LaZr4Se8 (#166), Te on the Se site (3-fold site), 1-in-16 replacement by vdW-DF-cx => average DOS within approximately ±0.4 eV of the Fermi level 0.448 states/eV per atom